{"formula": "clean (100) surface of silicon with p(2×2) ordering of buckled dimers", "case": "N atom (bonded to 2 C and Zr) of intact adsorbed ZrCp(NMe2)3, surface coverage 0.85 nm⁻²", "xc": "r²SCAN ΔSCF on r²SCAN+rVV10 geometries", "remark": "not checked against measurements; partly dissociated, with a bond stretched by over 18%", "core-level N 1s binding-energy shift (relative to N bonded to 2 C and Zr in gaseous ZrCp(NMe2)3) [eV]": 0.28, "initial-state part of the N 1s shift (relative to N bonded to 2 C and Zr in gaseous ZrCp(NMe2)3) [eV]": 1.93, "final-state (screening) part of the N 1s shift (relative to N bonded to 2 C and Zr in gaseous ZrCp(NMe2)3) [eV]": -1.65}
{"formula": "α-cristobalite SiO2(101) with OSiMe3 and OH coverages of 2.4 and 2.4 nm⁻²", "case": "N atom (in a molecule with no bond to the surface; bonded to 2 H and C; accepting an H bond from O, donating 2 H bonds to O) of intact adsorbed aniline, surface coverage 0.61 nm⁻²", "xc": "HSE06 ΔSCF on r²SCAN+rVV10 geometries", "remark": "not checked against measurements; one of several forms of this termination", "core-level N 1s binding-energy shift (relative to N bonded to 2 H and C in gaseous aniline) [eV]": -1.33}
{"formula": "clean m-HfO2(-111)", "case": "N atom (bonded to 2 C and Si, and to Hf of the surface; one of 2 alike) of intact adsorbed SiMe2(NMe2)2, surface coverage 0.76 nm⁻²", "xc": "PBEsol ΔSCF on r²SCAN+rVV10 geometries", "remark": "not checked against measurements; at best metastable, as a reacted form is lower", "core-level N 1s binding-energy shift (relative to N bonded to 2 C and Si in gaseous SiMe2(NMe2)2) [eV]": 0.83}
{"formula": "Ir(111) (clean surface)", "case": "N atom (bonded to 2 C and Si, and to Ir of the surface; one of 2 alike) of intact adsorbed SiMe2(NMe2)2, surface coverage 0.98 nm⁻²", "xc": "PBEsol ΔSCF on r²SCAN+rVV10 geometries", "remark": "not checked against measurements", "core-level N 1s binding-energy shift (relative to N bonded to 2 C and Si in gaseous SiMe2(NMe2)2, after adding the adsorbate-free surface's work function) [eV]": 1.53}
{"formula": "amorphous Si3N4 (NH2: 4.3 nm⁻², NH: 4.3 nm⁻²)", "case": "N atom (in C6H18HfN3; bonded to 2 C and Hf; N-C 1.45 Å, N-Hf 2.07 Å) of the adsorbed product of the step N-H* + Hf(NMe2)4 → N-Hf(NMe2)3* + HNMe2, surface coverage 0.86 nm⁻²", "xc": "PBEsol ΔSCF on r²SCAN+rVV10 geometries", "remark": "not checked against measurements; one small patch, and a learned potential made the glass; the surface is metastable, as it has a lower form; the product may have lower forms", "core-level N 1s binding-energy shift (relative to N bonded to 2 C and Hf in gaseous Hf(NMe2)4) [eV]": -1.07}
{"formula": "wurtzite GaN", "sg": "P63mc", "case": "Sb on Ga's site, charge 0, atom: N with 3 Ga at 1.94 to 1.97 Å and 1 Sb at 2.09 Å, 2.1 Å from the defect", "xc": "r²SCAN ΔSCF", "remark": "such values missed their lab check", "core-level N 1s binding-energy shift (relative to the perfect crystal) [eV]": 0.08, "initial-state part of the N 1s shift (relative to the perfect crystal) [eV]": 0.35, "final-state (screening) part of the N 1s shift (relative to the perfect crystal) [eV]": -0.27}
{"formula": "Ru(0001) with one fcc-bound H atom per top-layer Ru atom", "case": "N atom (in C2H7N, which has no bond to the surface; bonded to H and 2 C) of reacted Sn(NMe2)4 (split into C6H18N3Sn (on Ru) and C2H7N (with H from the slab, with no bond to the surface)), surface coverage 0.99 nm⁻²", "xc": "PBEsol ΔSCF on r²SCAN+rVV10 geometries", "remark": "not checked against measurements; other products may be lower; a charge-transfer final state, so the main line may lie higher", "core-level N 1s binding-energy shift (relative to N bonded to 2 C and Sn in gaseous Sn(NMe2)4, after adding the adsorbate-free surface's work function) [eV]": 0.29}
{"formula": "(3NH2 + NH3)/AlN(0001) with one adsorbate on each top-layer Al", "case": "surface N atom (bonded to 3 H and Al; donating 3 H bonds to N; level with the surface's top heavy atom; one of 3 alike)", "xc": "PBEsol ΔSCF on r²SCAN+rVV10 geometries", "remark": "its lab check passed, but had no case like this; the slab has an unscreened polarization field; the slab's own field lowers the top's lines by roughly 0.55 eV against the substrate's", "core-level N 1s binding-energy shift (relative to the substrate's own line) [eV]": 2.43}
{"formula": "bare RuAl(110) surface", "case": "N atom (bonded to 2 C and Ta; one of 3 alike) of intact adsorbed Ta(NMe2)5, surface coverage 1.00 nm⁻²", "xc": "r²SCAN ΔSCF on r²SCAN+rVV10 geometries", "remark": "not checked against measurements; at best metastable, as a reacted form is lower", "core-level N 1s binding-energy shift (relative to N bonded to 2 C and Ta in gaseous Ta(NMe2)5, 1.45, 1.45 and 2.04 Å from its heavy neighbours, after adding the adsorbate-free surface's work function) [eV]": -0.20, "initial-state part of the N 1s shift (relative to N bonded to 2 C and Ta in gaseous Ta(NMe2)5, 1.45, 1.45 and 2.04 Å from its heavy neighbours, after adding the adsorbate-free surface's work function) [eV]": 1.92, "final-state (screening) part of the N 1s shift (relative to N bonded to 2 C and Ta in gaseous Ta(NMe2)5, 1.45, 1.45 and 2.04 Å from its heavy neighbours, after adding the adsorbate-free surface's work function) [eV]": -2.12}
{"formula": "Mo(110)-(2×1)-O (θ = 1/2, 3-fold hollow sites)", "case": "N atom (bonded to 2 N, and to 2 Mo of the surface) of intact adsorbed benzotriazole, surface coverage 0.89 nm⁻²", "xc": "r²SCAN ΔSCF on r²SCAN+rVV10 geometries", "remark": "not checked against measurements", "core-level N 1s binding-energy shift (relative to N bonded to 2 N in gaseous benzotriazole, after adding the adsorbate-free surface's work function) [eV]": -1.04, "initial-state part of the N 1s shift (relative to N bonded to 2 N in gaseous benzotriazole, after adding the adsorbate-free surface's work function) [eV]": 2.66, "final-state (screening) part of the N 1s shift (relative to N bonded to 2 N in gaseous benzotriazole, after adding the adsorbate-free surface's work function) [eV]": -3.70}
{"formula": "TiN(111) slab capped by a complete O plane in place of the next N plane, with one O–H bond per three capping O atoms", "case": "N atom (in C8H27MoN4; bonded to H, 2 C and Mo; donating 2 H bonds to O; one of 3 alike) of reacted Mo(NMe2)4 (turned into C8H27MoN4 (with H3 from the slab, on O)), surface coverage 1.08 nm⁻²", "xc": "RPBE ΔSCF on r²SCAN+rVV10 geometries", "remark": "not checked against measurements; an idealized termination; other products may be lower; the hole is probably overscreened in this small cell", "core-level N 1s binding-energy shift (relative to N bonded to 2 C and Mo in gaseous Mo(NMe2)4, after adding the adsorbate-free surface's work function) [eV]": 0.71}
{"formula": "SiO2-covered Si3N4", "case": "N atom (bonded to 3 Si at 1.71 to 1.74 Å; 4.6 Å from the defect's centre; 1.8 Å into the amorphous Si3N4 from the interface) at an O vacancy (charge 0; 1.4 Å into the amorphous SiO2 from the interface) in a stack", "xc": "PBEsol ΔSCF on HSE06 geometries", "remark": "atoms' shifts narrowly missed their lab check; one small model of the interface; atoms move off their sites", "core-level N 1s binding-energy shift (relative to the same atom without the defect) [eV]": -0.19, "initial-state part of the N 1s shift (relative to the same atom without the defect) [eV]": -0.19, "final-state (screening) part of the N 1s shift (relative to the same atom without the defect) [eV]": 0.00}